When zinc-blende boron phosphide is calculated with PBE0, the theoretical band-gap energy is 2.80 eV. Experimentally, it has a band gap of 2.0 eV (adamantine, 300 K).